Compound & Symmetry & Case & Functional & Surface energy [J/m²] \\
\hline
Ti₅Co & Cmcm, no. 63 & (111) face, no spin & r2SCAN meta-GGA & 2.09 \\
LiBH₃ & P2₁/c, no. 14 & (011) face & r²SCAN+rVV10 & 0.25 \\
V3C & Cmcm & (131) surface & r2SCAN meta-GGA & 3.05 \\
Mn₅O₈ & C2/m, no. 12 & (100) face & r2SCAN meta-GGA & 0.84 \\
KLi₂As & Pmmn, no. 59 & (101) face & r2SCAN meta-GGA & 0.43 \\
Cs₃AuSn₄ & Pmmn, no. 59 & (120) face & r2SCAN meta-GGA & 0.22 \\
Ag2SeO4 & Fddd & (111) surface & r²SCAN+rVV10 & 0.51 \\
C15b LaMgNi₄ & - & (110) face & r2SCAN meta-GGA & 1.45 \\